Computed values

an adlayer of PhEt on Ru(10-15), 1.35 nm² cell, PhEt: ethylbenzene by r²SCAN+rVV10//rev-vdW-DF2 (remark: not checked against measurements) -> adsorption energy per adsorbate averaged over the adlayer, 0.7 per square nanometre, negative if bound -3.06 eV, adsorption energy per adsorbate averaged over the adlayer, 1.5 per square nanometre, negative if bound -2.99 eV, adsorption energy per adsorbate averaged over the adlayer, 2.2 per square nanometre, negative if bound -2.67 eV, adsorption energy per adsorbate averaged over the adlayer, 3.0 per square nanometre, negative if bound -2.42 eV
AlCl* on Ni(111), cell cross-section 0.85 nm^2 by optB88-vdW//rev-vdW-DF2 (remark: not checked against measurements; a forced packing, past saturation) -> adsorption energy per adsorbate averaged over the adlayer, 11.8 per square nanometre, negative if bound -2.22 eV
an adlayer of iPr-dad on Ni-terminated δ-Ni2Si(100) (axes b < a < c), 1.57 nm² cell, iPr-dad: 1,4-diisopropyl-1,4-diazabutadiene by r²SCAN+rVV10//rev-vdW-DF2 (remark: not checked against measurements; the surface itself rearranges) -> adsorption energy per adsorbate averaged over the adlayer, 1.9 per square nanometre, negative if bound -2.40 eV
an adlayer of NH3 on Rh(211), 1.07 nm² cell by RPBE//rev-vdW-DF2 (remark: at best metastable in rev-vdW-DF2) -> adsorption energy per adsorbate averaged over the adlayer, 8.4 per square nanometre, negative if bound -0.05 eV, adsorption energy per adsorbate averaged over the adlayer, 9.4 per square nanometre, negative if bound 0.07 eV